Simulation summary

CrFrSe2 (space group R-3m, rhombohedral); DFT-PBEsol; hole mass (harmonic mean over directions): 0.959 m_e; shear modulus (Hill average): 28.79 GPa; Young's modulus (Hill average): 72.10 GPa; elastic constant C11: 90.01 GPa; elastic constant C12: 25.16 GPa; elastic constant C13: 28.64 GPa
NaLi3C2O6 (space group P-3m1); DFT-PBEsol (remark: doubtful); hole mass (harmonic mean over directions): 1.701 m_e
Al3As5Ga2 (space group Cm, monoclinic); DFT-r2SCAN; hole mass (harmonic mean over directions): 0.212 m_e
Hf2Se6Zr (space group P-31m, trigonal); r2SCAN+D3(BJ); hole mass (harmonic mean over directions): 0.547 m_e; shear modulus (Hill average): 24.63 GPa; Young's modulus (Hill average): 59.88 GPa; elastic constant C11: 124.3 GPa; elastic constant C12: 24.91 GPa; elastic constant C13: 8.56 GPa
Al2GaPSb2 (space group Cm, monoclinic); DFT-PBEsol; hole mass (harmonic mean over directions): 0.174 m_e; shear modulus (Hill average): 34.47 GPa; Young's modulus (Hill average): 87.29 GPa; Poisson's ratio (Hill average): 0.266; Vickers hardness (empirical estimate): 5.205 GPa
BiRb3S4 (space group I-43m, cubic); revTPSS; hole mass (harmonic mean over directions): 2.224 m_e
Cd2P4PbSn (space group I-4, tetragonal); DFT-r2SCAN (remark: doubtful: the gap is so narrow that the bands may be inverted); hole mass (harmonic mean over directions): 0.066 m_e
Al3AsP2 (space group Cc, monoclinic); DFT-PBEsol; hole mass (harmonic mean over directions): 0.310 m_e; shear modulus (Hill average): 43.62 GPa; Young's modulus (Hill average): 111.1 GPa; highest zone-centre vibration of the computed cell: 429.9 cm⁻¹; energy of mixing from AlAs and AlP in the F-43m structure: 3.229 meV/atom; Poisson's ratio (Hill average): 0.274
Na4Li4HfSnO8 (space group P-1); DFT-r2SCAN (remark: doubtful); hole mass (harmonic mean over directions): 1.568 m_e
magnesium orthogermanate (space group Pbam, orthorhombic); DFT-r2SCAN (remark: doubtful: this method may have relaxed the cell to another structure than the given one); hole mass (harmonic mean over directions): 3.779 m_e
Mo2SSe2Te (space group Cm, monoclinic), 2D sheet, 2 layers thick; rVV10; hole mass (harmonic mean over directions): 3.671 m_e
BiBr4Cl2InRb2 (space group P1, triclinic); HLE16; hole mass (harmonic mean over directions): 0.415 m_e